Simulation summary

With DFT-PBEsol, we obtain for gold [Fm-3m] (in shear on (111) along [-1-12], other stresses relaxed) a Cauchy shear stress τ under 1.4% shear deformation of 0.23 GPa, a Cauchy shear stress τ under 3.5% shear deformation of 0.67 GPa and a Cauchy shear stress τ under 7% shear deformation of 1.52 GPa.

With DFT-PBEsol, we obtain for calcium fluoride [Fm-3m] (fluorite-type structure, in shear on (111) along [11-2], other stresses relaxed) a Cauchy shear stress τ under 1.4% shear deformation of 0.65 GPa, a Cauchy shear stress τ under 3.5% shear deformation of 1.64 GPa, a Cauchy shear stress τ under 7% shear deformation of 3.27 GPa, a Cauchy shear stress τ under 10.5% shear deformation of 4.87 GPa and a Cauchy shear stress τ under 14% shear deformation of 6.35 GPa.

With RPBE, we obtain for tantalum [Im-3m] (under a constant hydrostatic pressure of 8 GPa, in shear on (112) along [-1-11], other stresses relaxed, stress and strain counted from the hydrostatic state) (remark: past the first instability in r2SCAN) a Cauchy shear stress τ under 17.5% shear deformation of 6.79 GPa, a Cauchy shear stress τ under 19.4% shear deformation of 6.86 GPa, a Cauchy shear stress τ under 21% shear deformation of 6.82 GPa, a Cauchy shear stress τ under 22.8% shear deformation of 6.60 GPa and a Cauchy shear stress τ under 24.5% shear deformation of 6.10 GPa.

With DFT-PBEsol, we obtain for gallium arsenide [F-43m] (in shear on (110) along [1-10], other stresses relaxed) a Cauchy shear stress τ under 21% shear deformation of 5.16 GPa, a Cauchy shear stress τ under 24.5% shear deformation of 5.49 GPa, a Cauchy shear stress τ under 28% shear deformation of 5.66 GPa, a Cauchy shear stress τ under 31.5% shear deformation of 5.63 GPa, a Cauchy shear stress τ under 35% shear deformation of 5.61 GPa and a Cauchy shear stress τ under 38.5% shear deformation of 5.43 GPa.

With DFT-r2SCAN, we obtain for aluminum nitride [P6$_{3}$mc] (wurtzite structure, in shear on (11-22) along [-1-123], other stresses relaxed) a Cauchy shear stress τ under 1.4% shear deformation of 1.99 GPa, a Cauchy shear stress τ under 3.5% shear deformation of 4.96 GPa, a Cauchy shear stress τ under 7% shear deformation of 9.69 GPa, a Cauchy shear stress τ under 10.5% shear deformation of 13.9 GPa, a Cauchy shear stress τ under 14% shear deformation of 17.5 GPa and a Cauchy shear stress τ under 17.5% shear deformation of 20.1 GPa.

With RPBE, we obtain for palladium [Fm-3m] (in shear on (111) along [11-2], other stresses relaxed) a Cauchy shear stress τ under 1.4% shear deformation of 0.35 GPa, a Cauchy shear stress τ under 3.5% shear deformation of 0.76 GPa, a Cauchy shear stress τ under 7% shear deformation of 1.15 GPa, a Cauchy shear stress τ under 10.5% shear deformation of 1.32 GPa, a Cauchy shear stress τ under 14% shear deformation of 1.48 GPa and a Cauchy shear stress τ under 17.5% shear deformation of 1.65 GPa.

Calculations on an ordered alloy with Ga substituting for 1 of 8 In atoms in indium phosphide [F-43m] (neutral In7GaP8 cell of symmetry F-43m, in shear on (111) along [11-2], other stresses relaxed) with DFT-PBEsol yield a Cauchy shear stress τ under 1.4% shear deformation of 0.37 GPa, a Cauchy shear stress τ under 3.5% shear deformation of 0.88 GPa, a Cauchy shear stress τ under 7% shear deformation of 1.65 GPa, a Cauchy shear stress τ under 10.5% shear deformation of 2.32 GPa, a Cauchy shear stress τ under 14% shear deformation of 2.86 GPa and a Cauchy shear stress τ under 17.5% shear deformation of 3.31 GPa.

With RPBE, we obtain for LiTaO3 [R3c] (LiNbO3-type structure, in shear on (11-20) along [1-100], other stresses relaxed) (remark: past the first instability in r2SCAN) a Cauchy shear stress τ under 17.5% shear deformation of 4.23 GPa.

Calculations on silica [P3$_{1}$21] (α-quartz structure, in shear on (01-11) along [-12-1-3], other stresses relaxed) with RPBE (remark: the indices depend on the axes' setting, which may be turned 180° about c from the usual one) yield a Cauchy shear stress τ under 1.4% shear deformation of 0.50 GPa, a Cauchy shear stress τ under 3.5% shear deformation of 1.25 GPa, a Cauchy shear stress τ under 7% shear deformation of 2.44 GPa, a Cauchy shear stress τ under 10.5% shear deformation of 3.64 GPa, a Cauchy shear stress τ under 14% shear deformation of 4.90 GPa and a Cauchy shear stress τ under 17.5% shear deformation of 6.17 GPa.

With DFT-r2SCAN, we obtain for silver [Fm-3m] (in shear on (001) along [100], other stresses relaxed) a Cauchy shear stress τ under 12.2% shear deformation of 2.98 GPa and a Cauchy shear stress τ under 14% shear deformation of 2.51 GPa.

Calculations on ceria [Fm-3m] (fluorite-type structure, in shear on (111) along [11-2], other stresses relaxed) with DFT-r2SCAN yield a Cauchy shear stress τ under 1.4% shear deformation of 1.23 GPa, a Cauchy shear stress τ under 3.5% shear deformation of 3.03 GPa, a Cauchy shear stress τ under 7% shear deformation of 5.85 GPa, a Cauchy shear stress τ under 10.5% shear deformation of 8.41 GPa, a Cauchy shear stress τ under 14% shear deformation of 10.7 GPa and a Cauchy shear stress τ under 17.5% shear deformation of 12.6 GPa.

With DFT-r2SCAN, we obtain for Ge [Fd-3m] (in shear on (111) along [-1-12], other stresses relaxed) (remark: past the first instability in r2SCAN) a Cauchy shear stress τ under 24.5% shear deformation of 9.67 GPa, a Cauchy shear stress τ under 26.2% shear deformation of 9.50 GPa and a Cauchy shear stress τ under 28% shear deformation of 9.15 GPa.

Calculations on rhodium [Fm-3m] (in shear on (111) along [11-2], other stresses relaxed) with RPBE yield a Cauchy shear stress τ under 15.2% shear deformation of 11.2 GPa, a Cauchy shear stress τ under 17.5% shear deformation of 11.0 GPa and a Cauchy shear stress τ under 21% shear deformation of 9.27 GPa.

Calculations on an ordered alloy with Ti on 1 of 16 Si sites in Si [Fd-3m] (neutral Si15Ti cell of symmetry F-43m, in shear on (111) along [11-2], other stresses relaxed) with DFT-PBEsol (remark: the structure may change to another form before the highest stress) yield a Cauchy shear stress τ under 10.9% shear deformation of 3.14 GPa, a Cauchy shear stress τ under 11.4% shear deformation of 3.19 GPa, a Cauchy shear stress τ under 12.2% shear deformation of 3.24 GPa, a Cauchy shear stress τ under 14% shear deformation of 3.24 GPa and a Cauchy shear stress τ under 14.9% shear deformation of 3.22 GPa.

Calculations on titanium nitride [Fm-3m] (under a constant hydrostatic pressure of 8 GPa, in shear on (110) along [1-10], other stresses relaxed, stress and strain counted from the hydrostatic state) with DFT-r2SCAN yield a Cauchy shear stress τ under 1.4% shear deformation of 3.95 GPa, a Cauchy shear stress τ under 3.5% shear deformation of 9.59 GPa, a Cauchy shear stress τ under 7% shear deformation of 18.3 GPa and a Cauchy shear stress τ under 10.5% shear deformation of 26.2 GPa.

Calculations on CoSi2 [Fm-3m] (fluorite-type structure, in shear on (001) along [110], other stresses relaxed) with DFT-PBEsol (remark: past the first instability in r2SCAN) yield a Cauchy shear stress τ under 31.5% shear deformation of 24.5 GPa, a Cauchy shear stress τ under 35% shear deformation of 25.2 GPa and a Cauchy shear stress τ under 38.5% shear deformation of 24.7 GPa.